wurtzite OZn, Mn atom occupying a Zn lattice site (MnZn), charge +1, spin 2, about Cs symmetry, nucleus: Zn with 4 O at 1.95 to 2.00 Å, 3.32 Å from the atom with the most spin, mean of 2 alike by r2SCAN on HSE06 geometries -> eQV_zz/h (⁶⁷Zn) 10.7 MHz, Voronoi atomic spin population ρ 0.008 electrons